Calculated properties

Within r2SCAN+rVV10, a sheet of YCBr (C2/m) (2 layers) is found to have a WF of 4.6 eV. A (11-20) surface slab of TaNbC (thickness ~9 Å, Hf replacing the outermost Ta atoms) was studied in DFT (PBEsol), where its WF equals 3.3 eV. The (110) surface of FeCoB (Fmmm) (7.1 Å film) was studied in DFT (r2SCAN), where its WF equals 4.3 eV. Within DFT (r2SCAN), hexagonal FeCo2(11-20) (P-6m2) (thickness t = 7.3 Å) is found to have a WF of 4.3 eV. Within DFT (PBEsol), monoclinic Ge2SiC(010) (Cm) (thickness t = 7.9 Å) is found to have a WF of 4.8 eV. Within DFT (PBEsol), monoclinic ordered Na0.5Li0.5TiO2(010) (C2/m) (thickness t = 7.3 Å) is found to have a WF of 2.1 eV. The (11-20) surface of Ti3HfCN3 (R3m) (4.6 Å film) was studied in DFT (r2SCAN), where its WF equals 3.3 eV. trigonal CuSi2P3(11-20) (P3m1) (thickness t = 5.6 Å) was studied in PBE+D4, where its WF equals 5.3 eV. B2 cobalt monoaluminide(110) (thickness t = 8.0 Å) was studied in vdW-DF-cx, where its WF equals 5.0 eV. Within DFT (r2SCAN), trigonal Mg2Sb3(11-20) (P-3m1) (thickness t = 7.2 Å) is found to have a WF of 4.6 eV. Within DFT (PBE), orthorhombic ordered Zr0.5Ti0.5Si(010) (Pmn21) (thickness t = 6.8 Å) is found to have a WF of 2.7 eV. Within PW91, hexagonal Pt2Sn3(0001) (P63/mmc) (thickness t = 19.5 Å) is found to have a WF of 3.9 eV. Within DFT (PBE), the (11-20) surface of CoPtCu (P3m1) (5.3 Å film) is found to have a WF of 4.6 eV. A freestanding sheet of hexagonal boron monoarsenide (P63/mmc) (5L) was studied in DFT-LDA (remark: doubtful), where its WF equals 5.2 eV. Within DFT (PBE), a (111) surface slab of PtNi3 (thickness ~8 Å, Fe replacing the outermost Pt atoms) is found to have a WF of 5.0 eV. Within DFT (PBE), the (11-20) surface of MnFeNi (P3m1) (6.1 Å film) (remark: doubtful) is found to have a WF of 4.4 eV. A (11-20) surface slab of YGa2 (thickness ~13 Å, Si replacing the outermost Ga atoms) was studied in DFT (PBE), where its WF equals 4.1 eV. L12 Ni3Fe(111) (Pm-3m) (thickness t = 6.1 Å) was studied in DFT (PBE), where its WF equals 5.0 eV. Within DFT (PBEsol), substitutional N in a sheet of carbon (1 out of 32) is found to have a WF of 3.7 eV. Within DFT (PBEsol), ε-dititanium nitride(001) (P42/mnm) (thickness t = 6.0 Å) is found to have a WF of 3.2 eV. Within PW91, orthorhombic AgCuAl2(100) (Imm2) (thickness t = 7.3 Å) is found to have a WF of 4.1 eV. A (110) surface slab of IrCoAl2 (thickness ~8 Å, Ti replacing the outermost Al atoms) was studied in DFT (r2SCAN), where its WF equals 4.7 eV. In the lab, TiB2 (P6/mmm) shows a work function of 4.08 eV (extrapolated to 0 K from linear high-temperature dependence). Within DFT (PBEsol), AlB2-type titanium diboride(11-20) (P6/mmm) (thickness t = 7.5 Å) is found to have a WF of 4.7 eV. Within DFT (r2SCAN), a (11-20) surface slab of CoNiSi4 (~9 Å thick ({110} of the parent cubic lattice)) is found to have a WF of 5.1 eV. Within DFT (PBEsol), the (100) surface of CaMnCoP2 (I-4m2) (7.6 Å film) (remark: doubtful) is found to have a WF of 4.2 eV. Within rev-vdW-DF2, cubic trisodium bismuthide(110) (Fm-3m) (thickness t = 8.1 Å) is found to have a WF of 3.7 eV. The (11-20) surface of Fe3Ge2 (P-6m2) (5.9 Å film) was studied in DFT (PBEsol), where its WF equals 4.8 eV. Within DFT (PBEsol), the (110) surface of half-Heusler ScPdSb (F-43m) (11.1 Å film) is found to have a WF of 3.9 eV. orthorhombic Fe3Co(010) (Cmmm) (thickness t = 8.1 Å) was studied in DFT (PBE), where its WF equals 4.8 eV. The (001) surface of orthorhombic TiNiSi (Pnma) (10.4 Å film) was studied in DFT (r2SCAN), where its WF equals 3.9 eV. Within hybrid DFT (HSE06), a sheet of VSe2 (remark: doubtful: this k-mesh is coarse for a metal) is found to have a WF of 4.9 eV. Within DFT-LDA, a freestanding sheet of CdCl2-type nickelous iodide (4L) (remark: not the ground state) is found to have a WF of 5.3 eV.